DFT results

Calculations on TiSi$_2$O$_6$ [C2, #5] with DFT (PBE) yield a ρ of 2.407 g/cm^3, a ⟨d$_{NN}$⟩ of 1.653 Å, an a-axis length of 9.476 Å, a b lattice parameter of 5.053 Å, a cell length c of 5.767 Å and a cell angle beta (conventional cell) of 91.20 °.
Calculations on Y3Sc2InN6 [Cm] with DFT (PBE) yield a ρ of 5.710 g/cm^3, a ⟨d$_{NN}$⟩ of 2.313 Å, an a-axis length of 17.39 Å, a b lattice parameter of 3.365 Å, a cell length c of 5.832 Å and a cell angle beta (conventional cell) of 108.9 °.
Calculations on Ba3SrZr4O12 [Im-3m] with DFT (PBE) yield a ρ of 5.863 g/cm^3, a ⟨d$_{NN}$⟩ of 2.281 Å, an a-axis length of 8.427 Å, an average distance d$_{avg}$ from Ba to the 12 nearest atoms of 2.985 Å and an average distance d$_{avg}$ from Sr to the 12 nearest atoms of 2.964 Å.
With DFT (PBE), we obtain for the aluminum niobium oxide AlNbO$_4$ [Cmc2$_1$, #36] a ρ of 4.135 g/cm^3, a ⟨d$_{NN}$⟩ of 1.842 Å, an a-axis length of 3.591 Å, a b lattice parameter of 16.26 Å, a cell length c of 5.060 Å and an average distance d$_{avg}$ from Nb to the 5 nearest atoms of 1.964 Å.